- fluorite ZrO2: GGA-PBEsol longitudinal wave velocity of the polycrystalline aggregate 7.987 km/s, isotropic aggregate VS 4.186 km/s, Debye temperature derived from elastic moduli 629.9 K [lab value: ZrO2 (phase not stated): longitudinal speed of sound 7020 m/s, or 7.02 km/s (ceramic, sample density 5.70 g/cm3), transverse speed of sound 3660 m/s (ceramic, sample density 5.70 g/cm3)]
- InGaAl2Sb4 (P1), P1 order with 58% unlike pairs: PET-OMat-S (machine-learned potential) longitudinal wave velocity of the polycrystalline aggregate 4.037 km/s, isotropic aggregate VS 2.277 km/s, Debye temperature derived from elastic moduli 238.4 K
- WN (P63/mmc): GGA-PBEsol longitudinal wave velocity of the polycrystalline aggregate 5.790 km/s, isotropic aggregate VS 2.670 km/s, Debye temperature derived from elastic moduli 415.2 K
- LiCNi3 (Pm-3m): PET-OMat-S (machine-learned potential) longitudinal wave velocity of the polycrystalline aggregate 6.426 km/s, isotropic aggregate VS 3.219 km/s, Debye temperature derived from elastic moduli 491.5 K